Within scalar-relativistic CCSD(T), an isolated pair of neutral N and Ar atoms (lowest electronic state found, head-on collision, by centre-of-mass energy) (remark: not checked against measurements) is found to have a closest-approach distance at 1000 eV of 0.329 Å and a closest-approach distance at 3000 eV of 0.1979 Å.
Within scalar-relativistic r²SCAN, a pair of neutral F and Sn atoms in vacuum (lowest state found, impact parameter b = 0, vs. Ecm) (remark: not checked against measurements) is found to have a closest-approach distance at 1000 eV of 0.483 Å and a closest-approach distance at 3000 eV of 0.3149 Å.
Within scalar-relativistic r²SCAN, a pair of neutral O and Pt atoms in vacuum (lowest state found, impact parameter b = 0, vs. Ecm) (remark: not checked against measurements) is found to have a closest-approach distance at 300 eV of 0.688 Å, a closest-approach distance at 1000 eV of 0.4897 Å and a closest-approach distance at 3000 eV of 0.3316 Å.
Within scalar-relativistic Hartree-Fock, a pair of neutral Os and Au atoms in vacuum (lowest state found, impact parameter b = 0, vs. Ecm) (remark: not checked against measurements; lacks spin-orbit coupling, which matters here) is found to have a closest-approach distance at 1 eV of 2.172 Å, a closest-approach distance at 3 eV of 2.028 Å, a closest-approach distance at 10 eV of 1.802 Å, a closest-approach distance at 30 eV of 1.550 Å and a closest-approach distance at 100 eV of 1.258 Å.
a pair of neutral Y and Pt atoms in vacuum (lowest state found, impact parameter b = 0, vs. Ecm) was studied in scalar-relativistic r²SCAN (remark: not checked against measurements; lacks spin-orbit coupling, which matters here), where its closest-approach distance at 1 eV equals 1.742 Å, its closest-approach distance at 3 eV equals 1.694 Å, its closest-approach distance at 10 eV equals 1.580 Å, its closest-approach distance at 30 eV equals 1.411 Å and its closest-approach distance at 100 eV equals 1.176 Å.
a pair of neutral Zr and I atoms in vacuum (lowest state found, impact parameter b = 0, vs. Ecm) was studied in scalar-relativistic CCSD(T) (remark: not checked against measurements; less sure, as one determinant describes the pair poorly), where its closest-approach distance at 1 eV equals 2.065 Å, its closest-approach distance at 3 eV equals 1.984 Å, its closest-approach distance at 10 eV equals 1.810 Å and its closest-approach distance at 100 eV equals 1.258 Å.
Within scalar-relativistic Hartree-Fock, a pair of neutral S and Pt atoms in vacuum (lowest state found, impact parameter b = 0, vs. Ecm) (remark: not checked against measurements; lacks spin-orbit coupling, which matters here) is found to have a closest-approach distance at 1 eV of 1.735 Å, a closest-approach distance at 3 eV of 1.654 Å, a closest-approach distance at 10 eV of 1.498 Å, a closest-approach distance at 30 eV of 1.301 Å and a closest-approach distance at 100 eV of 1.055 Å.
Within scalar-relativistic CCSD(T), a pair of neutral Co and Tl atoms in vacuum (lowest state found, impact parameter b = 0, vs. Ecm) (remark: not checked against measurements; lacks spin-orbit coupling, which matters here; less sure, as one determinant describes the pair poorly) is found to have a closest-approach distance at 30 eV of 1.420 Å.
Within scalar-relativistic MP2, a pair of neutral He and W atoms in vacuum (lowest state found, impact parameter b = 0, vs. Ecm) (remark: not checked against measurements) is found to have a closest-approach distance at 300 eV of 0.4709 Å, a closest-approach distance at 1000 eV of 0.2973 Å and a closest-approach distance at 3000 eV of 0.1829 Å.
Within scalar-relativistic r²SCAN, an isolated pair of neutral Si and W atoms (lowest electronic state found, head-on collision, by centre-of-mass energy) (remark: not checked against measurements) is found to have a closest-approach distance at 300 eV of 0.795 Å, a closest-approach distance at 1000 eV of 0.562 Å and a closest-approach distance at 3000 eV of 0.3934 Å.
Within scalar-relativistic r²SCAN, a pair of neutral Ca and Os atoms in vacuum (lowest state found, impact parameter b = 0, vs. Ecm) (remark: not checked against measurements; lacks spin-orbit coupling, which matters here) is found to have a closest-approach distance at 1 eV of 1.755 Å, a closest-approach distance at 3 eV of 1.666 Å, a closest-approach distance at 10 eV of 1.498 Å, a closest-approach distance at 30 eV of 1.304 Å and a closest-approach distance at 100 eV of 1.062 Å.
a pair of neutral Kr and Ag atoms in vacuum (lowest state found, impact parameter b = 0, vs. Ecm) was studied in scalar-relativistic r²SCAN (remark: not checked against measurements), where its closest-approach distance at 1 eV equals 2.272 Å, its closest-approach distance at 3 eV equals 2.000 Å, its closest-approach distance at 10 eV equals 1.705 Å, its closest-approach distance at 30 eV equals 1.436 Å, its closest-approach distance at 100 eV equals 1.148 Å and its closest-approach distance at 300 eV equals 0.910 Å.
Within scalar-relativistic CCSD(T), a pair of neutral Sr and Pd atoms in vacuum (lowest state found, impact parameter b = 0, vs. Ecm) (remark: not checked against measurements) is found to have a closest-approach distance at 1 eV of 1.873 Å, a closest-approach distance at 3 eV of 1.778 Å, a closest-approach distance at 10 eV of 1.602 Å, a closest-approach distance at 30 eV of 1.391 Å, a closest-approach distance at 100 eV of 1.136 Å and a closest-approach distance at 300 eV of 0.911 Å.
a pair of neutral B and O atoms in vacuum (lowest state found, impact parameter b = 0, vs. Ecm) was studied in scalar-relativistic CCSD(T) (remark: not checked against measurements), where its closest-approach distance at 1 eV equals 0.888 Å, its closest-approach distance at 3 eV equals 0.865 Å, its closest-approach distance at 10 eV equals 0.806 Å, its closest-approach distance at 30 eV equals 0.704 Å, its closest-approach distance at 100 eV equals 0.540 Å and its closest-approach distance at 300 eV equals 0.3496 Å.
Within scalar-relativistic r²SCAN, an isolated pair of neutral Mn and Hf atoms (lowest electronic state found, head-on collision, by centre-of-mass energy) (remark: not checked against measurements) is found to have a closest-approach distance at 300 eV of 0.831 Å, a closest-approach distance at 1000 eV of 0.627 Å and a closest-approach distance at 3000 eV of 0.4541 Å.
a pair of neutral Cl and Te atoms in vacuum (lowest state found, impact parameter b = 0, vs. Ecm) was studied in scalar-relativistic MP2 (remark: not checked against measurements), where its closest-approach distance at 1 eV equals 1.841 Å, its closest-approach distance at 3 eV equals 1.764 Å, its closest-approach distance at 10 eV equals 1.609 Å, its closest-approach distance at 30 eV equals 1.400 Å, its closest-approach distance at 100 eV equals 1.113 Å and its closest-approach distance at 300 eV equals 0.837 Å.